formula  system  functional  remark  lower limit of the common logarithm of the Cu(111)-to-TiO₂ uptake-rate ratio at 150 °C  lower limit of the common logarithm of the Cu(111)-to-TiO₂ uptake-rate ratio at 250 °C  lower limit of the common logarithm of the Cu(111)-to-TiO₂ uptake-rate ratio at 350 °C  upper estimate of log10 of the uptake rate on Cu(111) relative to TiO₂ at 150 °C  upper estimate of log10 of the uptake rate on Cu(111) relative to TiO₂ at 250 °C  upper estimate of log10 of the uptake rate on Cu(111) relative to TiO₂ at 350 °C
clean Cu(111) vs. amorphous TiO₂ with 4.1 OH/nm²  initial uptake of HfCl4 after the inhibitor pyridine (100 Pa; a full layer wherever it stays), precursor at 10 Pa  transition-state theory on rev-vdW-DF2//r2SCAN+rVV10 (no better than guessing on published processes)  this method missed its lab check on sticking probabilities; first steps on ideal surfaces, not a film's selectivity; one patch of a glass that a learned potential made; the limits are for a further step that takes 1 s or no time; this approach missed its lab check on selectivity; uptake on Cu(111) is rough; uptake on TiO2 may be too high  -8.8  -10.2  -11.1  0.0  0.0  -0.1